Crystal	Symmetry	Method	Lightness (L*)	Redness (a*)	Yellowness (b*)	Metric chroma C*_ab
Y2Pt3AgSn4	P-4m2	DFT (r2SCAN)	74	1	3	3
Y₄ScCu₅	P4/mmm	DFT (r2SCAN)	69	2	7	7
LaGa₄	Imma	DFT (r2SCAN)	88	-1	3	3
Mg₂InBi	P4/mmm	r²SCAN+rVV10	85	-2	-4	5
Zn₂GaSiAs₄	I-42m	DFT (r2SCAN)	55	-3	-12	12
TaPd₆Au	P4/mmm	DFT (r2SCAN)	84	0.00	2	2
MgIrPdZn	F-43m	DFT (r2SCAN)	81	1	2	2
BaAuAl	P4/nmm	DFT (r2SCAN)	80	-1	-2	2